r2SCAN gives TiPdBi in I4/mmm a bulk elastic modulus of 89 GPa.
r2SCAN gives YGa4 in P2_1/m a mean atomic volume of 19.6 Å^3/atom.
r2SCAN predicts that Ir2PdAl8 in Immm has an absorptive part ε2 of the interband dielectric function averaged from 800 to 2500 nm of 27.
r2SCAN predicts that L21 GdCu2In has a σ_abs/V for a small spherical nanoparticle in water at λ = 400–700 nm of 20 μm²/μm³ and a σ_abs/V for a small spherical nanoparticle in water at λ = 700–1350 nm of 5.7 μm²/μm³.
r2SCAN predicts that Pd2GeSi in P2_1/m has an elastic shear modulus of 58.5 GPa, a modulus of elasticity of 155 GPa, a negative ratio of transverse to axial strain of 0.32, a mass density of 8.42 g/cm^3, an incompressibility K of 146 GPa and a universal elastic anisotropy index of 1.2.
r2SCAN+rVV10 gives Ba2AgSb2 in C2/m a ΔHf of -0.99 eV per atom.
r2SCAN gives Sr2Rh3 in Cmce a ΔHf of -0.26 eV per atom.
r2SCAN predicts that Cs3Cu5O4 in P21/c has an average electron effective mass of 1.40 m_0.
r2SCAN+rVV10 predicts that Ba3PbUS6 in R-3c has a Bader volume averaged over Ba sites of 27.2 Å3, a Bader volume averaged over Pb sites of 27.0 Å3, a Bader volume averaged over U sites of 18.8 Å3 and a Bader volume averaged over S sites of 31.6 Å3.
r2SCAN+rVV10 gives hexagonal K3Bi in P6_3/mmc a Bader volume averaged over K sites of 28.5 Å3 and a Bader volume averaged over Bi sites of 88.9 Å3.
r2SCAN+rVV10 predicts that OsCl3F in Pmma has a mean atomic volume of 20.5 Å^3/atom.
r2SCAN gives Sr2GaNbO6 in Fm-3m an O 2p orbital occupancy per atom of 5.1 and a centroid of the occupied O 2p PDOS (E_VBM = 0) of -2.12 eV.
r2SCAN+rVV10 predicts that Sr3La2YTe6 in C2/m has a La 5d orbital occupancy per atom of 2.3, a La 4f orbital occupancy per atom of 0.2, an occupied La 4f band centre relative to EF of -2.50 eV, an Y 4d orbital occupancy per atom of 2.0, a Te 5s orbital occupancy per atom of 1.7 and an occupied Te 5s band centre relative to EF of -12.28 eV.
r2SCAN+rVV10 gives CsHgScTe3 in Cmcm a Bader volume averaged over Cs sites of 38.5 Å3, a Bader volume averaged over Hg sites of 25.7 Å3, a Bader volume averaged over Sc sites of 12.4 Å3 and a Bader volume averaged over Te sites of 44.0 Å3.
r2SCAN predicts that BaGa2O4 in C2 has a ΔE(VB1–VB2) of 0.01 eV.
r2SCAN gives EuMg2H6 in P4/mmm an ε″ (interband, 0.5 eV) of 2.6, an ε″ (interband, 0.75 eV) of 1.8, an ε″ (interband, 1 eV) of 1.3, an ε″ (interband, 1.25 eV) of 1.1, an ε″ (interband, 1.5 eV) of 1.1 and an ε″ (interband, 2 eV) of 1.3.